First-principles data

Formula; Space group; Case; Functional; Remark; Q (V_Al mechanism, equilibrium, Cu-rich, from the most stable site) [eV]; Equilibrium activation energy Q for diffusion via Al vacancies in the Al-rich limit, measured from its lowest-energy site [eV]
CuAl2; I4/mcm; dissolved Fe, rich limits set by the pure elements or spontaneous vacancies, ignoring other compounds; PBEsol on r2SCAN geometries; "the same calculation in r2SCAN missed its lab check; this route is in doubt"; 2.97; 4.02